First-principles data

With r2SCAN+rVV10, we obtain for TiS₂ (0001)/Mg₄Ta₂O₉ (0001) a work of separation of 0.44 J/m², a shortest distance across of 2.69 Å and an interface dipole of 0.47 eV.

With r2SCAN with hybrid band edges, we obtain for amorphous Ba0.9Al0.1O1.05 on 4H-SiC (remark: a learned potential made the glass) a hole barrier of 1.149 eV.

Calculations on InGaP₂ (001) [zincblende (100)]/TiS₂ (0001) with r2SCAN+rVV10 yield a work of separation of 0.35 J/m², a shortest distance across of 2.45 Å and an interface dipole of -0.64 eV.

Calculations on the ScCu/GaAs (001) interface with r2SCAN with HSE06 band edges (remark: this method failed its lab check) yield an electron barrier of 0.39 eV and a hole barrier of 0.83 eV.

Calculations on amorphous SiO2/largely crystalline HfO2 with an oxide layer of 50% In and 50% Th with r²SCAN (remark: a learned potential made the glass) yield a threshold shift of -0.200 V, an added thickness of 2.784 Å and an energy per cation from its crystalline oxide of 0.509 eV.

With r2SCAN+rVV10, we obtain for AlP (110) on top of ZnSiAs₂ (110) (remark: not checked against measurements) a valence offset (film less substrate) of -0.98 eV and a conduction offset (film less substrate) of -0.43 eV.

Calculations on the Sn/InAs (110) interface with r2SCAN with HSE06 band edges (remark: this method failed a lab check: a barrier's change between two contacts on one III–V crystal; this method failed a lab check: a barrier's change between two nitrides or other such compounds on Si or Ge) yield an electron barrier of -0.39 eV and a hole barrier of 0.64 eV.

With r²SCAN, we obtain for amorphous SiO2/largely crystalline HfO2 with an oxide layer of 75% Rb and 25% Nb (remark: a learned potential made the glass) a threshold shift of -1.664 V, an added thickness of 3.032 Å and an energy per cation from its crystalline oxide of -1.629 eV.

With r2SCAN+rVV10, we obtain for Fd-3m Mg2GeO4(110) on Amm2 BaTiO3(010) a work of separation of 3.15 J/m², a shortest distance across of 1.77 Å and an interface dipole of 1.29 eV.

With r2SCAN+rVV10, we obtain for NbTe₂ (20-1)/MoO₃ (100) (remark: this method failed a lab check: work of separation) a work of separation of 0.26 J/m².

Calculations on Cu₂ZnSiS₄ (010) on top of 6H SiC (10-10) with r2SCAN+rVV10 with HSE06 band edges yield a valence offset (film less substrate) of 0.68 eV and a conduction offset (film less substrate) of 0.46 eV.

Calculations on R-3 BaSnF6(10-10) on Fd-3m Si(100) with r2SCAN+rVV10 with HSE06 band edges yield a valence offset (film less substrate) of -6.61 eV and a conduction offset (film less substrate) of 0.03 eV.

Calculations on MgSiAs₂ (001) on top of CuBr (100), coincidence cell 2 with r2SCAN+rVV10 (remark: not checked against measurements) yield a valence offset (film less substrate) of -1.02 eV and a conduction offset (film less substrate) of -0.44 eV.

With r2SCAN with HSE06 band edges, we obtain for ScNiGa2 on diamond(110) (remark: this method failed its lab check) an electron barrier of 4.09 eV and a hole barrier of 1.20 eV.

With dielectric-dependent PBE0, we obtain for GaN covered by amorphous Si₀.₉La₀.₁O₁.₁₉N₀.₅₁ (remark: a learned potential made the glass) a calculated insulator gap of 6.538 eV.

With r2SCAN+rVV10, we obtain for CuAlS₂ (101)/cubic La₂O₃ (110) a work of separation of 1.49 J/m², a shortest distance across of 1.72 Å and an interface dipole of 2.93 eV.